DFT results

Within DFT (r2SCAN), the strontium iridium zinc silicide Sr₂Ir₃ZnSi₄ (No. 115) is found to have a resistivity × MFP, worst axis of 30.3 ×10⁻¹⁶ Ω m².
intermetallic CaY₂ (No. 164) was studied in DFT (r2SCAN), where its magnetization M equals 0.00 μB/atom.
Within DFT (r2SCAN), intermetallic Ni₂Ir (No. 8) is found to have a partial DOS of Ni 3d states at EF per eV and Ni atom of 1.25 and a partial DOS of Ir 5d states at EF per eV and Ir atom of 0.74.
Within DFT (r2SCAN), TiCr4Al (F-43m) is found to have a ħω_p of 4.08 eV, an rms electron group velocity at EF of 3.26 ×10⁵ m/s and a ρ0λ product of 10.6 ×10⁻¹⁶ Ω m².
Within DFT (r2SCAN), Sc4Co2CuGa (R-3m) is found to have a Re(ε) at 633 nm of 3.0 and an imaginary permittivity ε″ at 633 nm of 17.
AgK₂SbS₄ (No. 34) was studied in r2SCAN + spin-orbit coupling, where its valence-band spin splitting equals 0.00 meV, its k-linear spin-splitting coefficient of the valence band equals 0.05 eV Å and its spin splitting of the conduction band equals 0.00 meV.
intermetallic Ta₆PtSn (No. 200) was studied in DFT (r2SCAN), where its interband imaginary permittivity ε″ at 0.5 eV equals 87, its interband imaginary permittivity ε″ at 0.75 eV equals 39, its interband imaginary permittivity ε″ at 1 eV equals 31, its interband imaginary permittivity ε″ at 1.25 eV equals 36, its interband imaginary permittivity ε″ at 1.5 eV equals 39 and its interband imaginary permittivity ε″ at 2 eV equals 37.
intermetallic Ce₅Sn₃ (No. 140) was studied in DFT (r2SCAN), where its tin 5p occupation number per atom equals 2.9 and its tin 5p band centre (filled states only, Fermi level at zero) equals -1.76 eV.
Within DFT (r2SCAN), the tantalum ruthenium boride Ta₂RuB₂ (No. 128) is found to have a partial DOS of Ta 5d states at EF per eV and Ta atom of 0.60, a partial DOS of Ru 4d states at EF per eV and Ru atom of 0.71 and a partial DOS of B 2p states at EF per eV and B atom of 0.091.
the rubidium indium gallium bromide Rb₂InGaBr₆ (No. 225) was studied in r2SCAN+rVV10 shifted to the HSE06 gap, where its long-wavelength refractive index equals 2.23, its electronic part of the relative permittivity (εel) equals 4.95, its index of refraction at 589 nm equals 3.06, its absorption threshold for vertical transitions at α = 1 μm⁻¹ equals 2.03 eV, its calculated energy difference ΔE (absorption onset minus band gap) equals 0.82 eV and its absorption threshold for vertical transitions at α = 10 μm⁻¹ equals 2.03 eV.
intermetallic Mg₂IrAg (No. 123) was studied in DFT (r2SCAN), where its calculated Eg^SOC equals 0.00 eV.
FeAsO₄ (No. 181) was studied in r2SCAN+U, where its Fe-site Vzz equals 2.72 ×10²¹ V/m², its EFG asymmetry parameter η at the Fe site equals 0.65, its As-site Vzz equals 0.66 ×10²¹ V/m², its EFG asymmetry parameter η at the As site equals 0.94, its magnitude of the As quadrupole coupling constant equals 4.96 MHz and its frequency of the uppermost As NQR line equals 2.82 MHz.
Cu₂Mn₃TiP₆O₂₄ (No. 1) was studied in r2SCAN+U shifted to the HSE06 gap, where its calculated energy difference ΔE (absorption onset minus band gap) equals 0.15 eV, its absorption threshold for vertical transitions at α = 10 μm⁻¹ equals 3.12 eV, its linear absorption coefficient (direct transitions, 589 nm) equals 0.00 per μm and its ideal solar conversion efficiency of a 0.5 micron thick PV cell without phonon-assisted absorption equals 15.5 %.
Within DFT (r2SCAN), intermetallic Sc₃HfNi₂ (No. 26) is found to have a resistivity × MFP, worst axis of 27.7 ×10⁻¹⁶ Ω m².
Within DFT (r2SCAN), the lithium copper manganese selenide LiCu₃MnSe₄ (No. 215) is found to have a calculated band gap Eg of the nonmetallic spin channel of 2.05 eV.
Within DFT (r2SCAN), intermetallic Ag₇Sn (No. 225) is found to have a C11 of 116 GPa, a C12 of 86.5 GPa and a C44 of 41.7 GPa.